Simulation summary

| Formula | Space group | System | Functional | Remark | Result |
|---|---|---|---|---|---|
| unsupported (011) nanosheet comprising 6 cationic layers of orthorhombic Pca21-Hf0.5Zr0.5O2 | - | polar axis c, Hf and Zr in alternate planes, with 1 × (OH⁻ added on the positive face and H⁺ added on the negative face) per 37 Å² cell | r2SCAN on r2SCAN+rVV10 geometries | not checked against measurements | specific surface energy (mean of both faces, relative to the crystal and free H2O at 0 K) 1.20 J/m2; E_form from bulk monoclinic P21/c and free molecular H2O at 0 K 521.3 meV per cation; E(parent bulk) − E(monoclinic P21/c bulk) 54.6 meV per cation; E_ads per charge pair put on the faces of the bare film by taking up H2O (negative if favourable) -3.099 eV |
| Al3V | I4/mmm, tetragonal | (001)-oriented surface, outer planes as cut: Al2/AlV/Al2/AlV at depths of 0.0/2.1/4.1/6.2 Å, axes: 3.8 × 3.8 × 8.3 Å | RPBE//rev-vdW-DF2 | not checked against measurements | specific surface energy (at mid-range chemical potentials) 1.68 J/m2 |